First-principles data

orthorhombic AlZn<sub>6</sub>AgTe<sub>2</sub>S<sub>6</sub> [Pmn2<sub>1</sub>] was studied in derived from HSE06, and from the study of doping limits (r²SCAN, against HSE06's band edges), where its energy difference between the n-type and p-type doping limits equals 0.85 eV.